Calculated properties

compound & space group & method & bulk modulus B_0 [GPa] \\
\hline
Ni2Cu & I4/mmm & r²SCAN & 198 \\
CrCoIr2 & Pmmn & r²SCAN & 236 \\
ZrGeTe & P4/nmm & r²SCAN & 39 \\
monoclinic LiYO2 & - & r²SCAN & 112 \\
GaAlP2 & P-4m2 & r²SCAN & 89 \\
TiNbP & Pnma & r²SCAN & 183 \\
Sr6Sn2N & P-3m1 & r²SCAN & 31 \\
B-tantalum pentoxide & - & r²SCAN & 139 \\
Hf3NiAl3Ge2 & P-62m & r²SCAN & 138 \\
C6H10N8O12Sr & C2/c & r²SCAN+rVV10 & 30 \\
Rb4HfO4 & P-1 & r²SCAN & 34 \\
Co3Si & Cmcm & r²SCAN & 227 \\